Within PET-OMat-S (machine-learned potential), WVN2 [#123] (under 2.5 GPa pressure) is found to have a volume of 9.6 Å³/atom.
Ta2NbW2C5 [#166] (under biaxial strain of -1.5% in the (0001) plane) was studied in PBEsol, where its volume equals 10.5 Å³/atom.